| Crystal | Symmetry | Case | Theory | Remark | Result |
|---|---|---|---|---|---|
| BAs | F-43m | intrinsic stacking fault on (111), under 2% tensile biaxial strain in the plane, repeated every 47 Å | TASK on r²SCAN geometries | not checked against measurements; a shift away from the gap comes only from the repetition | calculated bandgap narrowing -0.031 eV; valence band edge shift with respect to the perfect crystal -0.017 eV; conduction band minimum relative to that of the pristine bulk 0.014 eV |
| silicon carbide (SiC) | No. 186 | double Shockley-type stacking fault (DSSF) with Zhdanov notation (5,1) on (0001), polytype 6H, Zhdanov numbers along the outward normal of the Si face, one fault per 45 Å | r2SCAN meta-GGA | not checked against measurements; a shift away from the gap comes only from the repetition | calculated bandgap narrowing 0.345 eV; valence band edge shift with respect to the perfect crystal -0.006 eV; conduction band minimum relative to that of the pristine bulk -0.351 eV |
| cadmium selenide (CdSe) | No. 186 | intrinsic I2 fault on the (0001) plane, repeat distance 50 Å | TASK on r²SCAN geometries | not checked against measurements | calculated bandgap narrowing 0.021 eV; valence band edge shift with respect to the perfect crystal 0.004 eV; conduction band minimum relative to that of the pristine bulk -0.017 eV |
| zinc sulfide (ZnS) | No. 216 | three-layer (111) twin lamella, for the pair of interfaces, repeat distance 56 Å | HSE06 on r²SCAN geometries | not checked against measurements; a shift away from the gap comes only from the repetition | calculated bandgap narrowing -0.004 eV; valence band edge shift with respect to the perfect crystal 0.004 eV; conduction band minimum relative to that of the pristine bulk 0.009 eV |
| aluminum nitride (AlN) | No. 216 | CTB on (111), rotational twin, periodic images 36 Å apart | HSE06 on r²SCAN geometries | not checked against measurements; a shift away from the gap comes only from the repetition | calculated bandgap narrowing 0.003 eV; valence band edge shift with respect to the perfect crystal 0.048 eV; conduction band minimum relative to that of the pristine bulk 0.045 eV |
| gallium nitride (GaN) | No. 186 | (10-10) IDB*, 3% compressive strain normal to the plane, including the work done against the constant normal stress, periodic repeat of 30 Å | r2SCAN meta-GGA | not checked against measurements; a shift away from the gap comes only from the repetition | calculated bandgap narrowing -0.024 eV; valence band edge shift with respect to the perfect crystal -0.008 eV; conduction band minimum relative to that of the pristine bulk 0.016 eV |
| CdS | P63mc | inversion domain boundary of the type IDB* on (10-10), under 3% tensile strain along the plane's normal, counting the work against that constant stress, repeated every 30 Å | TASK on r²SCAN geometries | not checked against measurements; a shift away from the gap comes only from the repetition | calculated bandgap narrowing -0.009 eV; valence band edge shift with respect to the perfect crystal 0.008 eV; conduction band minimum relative to that of the pristine bulk 0.018 eV |
| gallium arsenide (GaAs) | No. 216 | APB on (110), after lateral rigid-body translation from the ideal structure, 2% in-plane biaxial tensile strain, fault spacing 30 Å | HSE06 on r²SCAN geometries | not checked against measurements | calculated bandgap narrowing 0.252 eV; valence band edge shift with respect to the perfect crystal 0.250 eV; conduction band minimum relative to that of the pristine bulk -0.002 eV; calculated bandgap of the fault-free crystal 0.939 eV |
| cadmium telluride (CdTe) | No. 216 | intrinsic stacking fault (ISF) on (111), 3% tensile strain normal to the plane, including the work done against the constant normal stress, periodic repeat of 43 Å | HSE06 on r²SCAN geometries | not checked against measurements; a shift away from the gap comes only from the repetition | calculated bandgap narrowing -0.003 eV; valence band edge shift with respect to the perfect crystal 0.003 eV; conduction band minimum relative to that of the pristine bulk 0.006 eV |
| ZnTe | F-43m | twin lamella three spacings thick on (111), both faces together, repeated every 53 Å | HSE06 on r²SCAN geometries | not checked against measurements; a shift away from the gap comes only from the repetition | calculated bandgap narrowing -0.001 eV; valence band edge shift with respect to the perfect crystal 0.006 eV; conduction band minimum relative to that of the pristine bulk 0.008 eV |
| GaP | P63mc | prismatic stacking fault on (11-20), with a shift of 1/2[1-101], repeated every 31 Å | TASK on r²SCAN geometries | not checked against measurements | calculated bandgap narrowing 0.146 eV; valence band edge shift with respect to the perfect crystal 0.056 eV; conduction band minimum relative to that of the pristine bulk -0.090 eV |
| aluminum antimonide (AlSb) | No. 216 | APB on (110), 3% compressive strain normal to the plane, including the work done against the constant normal stress, periodic repeat of 30 Å | TASK on r²SCAN geometries | not checked against measurements | calculated bandgap narrowing 0.434 eV; valence band edge shift with respect to the perfect crystal 0.342 eV; conduction band minimum relative to that of the pristine bulk -0.092 eV |
| AlAs | F-43m | intrinsic stacking fault on (111), repeated every 46 Å | r2SCAN meta-GGA | not checked against measurements; a shift away from the gap comes only from the repetition | calculated bandgap narrowing -0.009 eV; valence band edge shift with respect to the perfect crystal 0.024 eV; conduction band minimum relative to that of the pristine bulk 0.033 eV |
| indium phosphide (InP) | No. 216 | extrinsic stacking fault (ESF) on (111), repeat distance 55 Å | r2SCAN meta-GGA | not checked against measurements; a shift away from the gap comes only from the repetition | calculated bandgap narrowing -0.004 eV; valence band edge shift with respect to the perfect crystal 0.008 eV; conduction band minimum relative to that of the pristine bulk 0.012 eV |
| zinc oxide (ZnO) | No. 186 | (10-10) IDB*, 3% compressive strain normal to the plane, including the work done against the constant normal stress, periodic repeat of 30 Å | TASK on r²SCAN geometries | not checked against measurements; a shift away from the gap comes only from the repetition | calculated bandgap narrowing -0.011 eV; valence band edge shift with respect to the perfect crystal 0.005 eV; conduction band minimum relative to that of the pristine bulk 0.017 eV |
| BP | F-43m | antiphase boundary on (110), repeated every 30 Å | r2SCAN meta-GGA | not checked against measurements | calculated bandgap narrowing 0.165 eV; valence band edge shift with respect to the perfect crystal 0.030 eV; conduction band minimum relative to that of the pristine bulk -0.135 eV |
| silicon (Si) | No. 194 | intrinsic I2 fault on the (0001) plane, repeat distance 51 Å | r2SCAN meta-GGA | not checked against measurements; a shift away from the gap comes only from the repetition | calculated bandgap narrowing -0.019 eV; valence band edge shift with respect to the perfect crystal -0.018 eV; conduction band minimum relative to that of the pristine bulk 0.001 eV |
| gallium antimonide (GaSb) | No. 216 | shifted antiphase boundary (APB) on the (110) plane, with a lateral rigid-body shift off the ideal structure, periodically repeated every 30 Å | TASK on r²SCAN geometries | not checked against measurements; a shift away from the gap comes only from the repetition | calculated bandgap narrowing 0.116 eV; valence band edge shift with respect to the perfect crystal 0.143 eV; conduction band minimum relative to that of the pristine bulk 0.027 eV |
| boron nitride (BN) | No. 216 | shifted antiphase boundary (APB) on the (110) plane, with a lateral rigid-body shift off the ideal structure, periodically repeated every 30 Å | r2SCAN meta-GGA | not checked against measurements | calculated bandgap narrowing 0.091 eV; valence band edge shift with respect to the perfect crystal 0.019 eV; conduction band minimum relative to that of the pristine bulk -0.073 eV |
| InN | P63mc | I1 stacking fault on (0001), repeated every 49 Å | HSE06 on r²SCAN geometries | - | calculated bandgap narrowing 0.032 eV; valence band edge shift with respect to the perfect crystal 0.017 eV; conduction band minimum relative to that of the pristine bulk -0.015 eV; calculated bandgap of the fault-free crystal 0.679 eV |
| carbon (C) | No. 227 | four-layer hexagonal inclusion on (111), for the pair of interfaces, repeat distance 51 Å | r2SCAN meta-GGA | not checked against measurements; a shift away from the gap comes only from the repetition | calculated bandgap narrowing 0.075 eV; valence band edge shift with respect to the perfect crystal 0.113 eV; conduction band minimum relative to that of the pristine bulk 0.038 eV |
| zinc selenide (ZnSe) | No. 216 | four-layer hexagonal inclusion on (111), for the pair of interfaces, repeat distance 52 Å | TASK on r²SCAN geometries | not checked against measurements; a shift away from the gap comes only from the repetition | calculated bandgap narrowing -0.007 eV; valence band edge shift with respect to the perfect crystal 0.011 eV; conduction band minimum relative to that of the pristine bulk 0.018 eV |
| beryllium oxide (BeO) | No. 186 | (10-10) IDB*, ε∥ = −2% (biaxial, in-plane, tension positive), repeat distance 30 Å | HSE06 on r²SCAN geometries | not checked against measurements | calculated bandgap narrowing 0.050 eV; valence band edge shift with respect to the perfect crystal 0.035 eV; conduction band minimum relative to that of the pristine bulk -0.015 eV; calculated bandgap of the fault-free crystal 9.854 eV |